Calculated properties

1. α-quartz SiO2 [P3221], substitutional gallium on the silicon site complexed with substitutional zirconium on the silicon site, μ_tot(q = +1) = 2 μB, μ_tot(q = 0) = 1 μB, q = +1 in a metastable atomic configuration: HSE06 (remark: the same atoms are lower as another defect) configuration-coordinate difference ΔQ between the q = +1 and q = 0 equilibrium geometries 2.62 amu^½ Å, ΔR_max between charge states +1 and 0 0.22 Å
2. wurtzite AlN [P63mc], Tc on Al's site, net spin 0 μB at charge 0 and 1 μB at charge -1, in a metastable form at charge -1: DD-r2SCAN (remark: a lower electronic state was found) configuration-coordinate difference ΔQ between the q = 0 and q = -1 equilibrium geometries 1.02 amu^½ Å, ΔR_max between charge states 0 and -1 0.14 Å
3. rhombohedral LaAlO3, substitutional cobalt on the aluminum site, total spin moment of 1 μB in the +1 charge state and 0 μB in the 0 charge state: DD-r2SCAN (remark: a lower electronic state was found) configuration-coordinate difference ΔQ between the q = +1 and q = 0 equilibrium geometries 1.36 amu^½ Å, ΔR_max between charge states +1 and 0 0.05 Å
4. V_As defect in the interface region of Al2O3 on In0.5Ga0.5As(110), site 9.1 Å inside In0.5Ga0.5As from interface 2, where the lower (110) face of In0.5Ga0.5As meets Al2O3, with 2 Ga and 2 In nearest neighbours: HSE06 (remark: one site in one model; one charge is only metastable; the defect moves or rebonds away from this site; this method missed its lab check; includes rebonding) configuration-coordinate difference ΔQ between the -1 and -3 charge states 19.9 amu^½ Å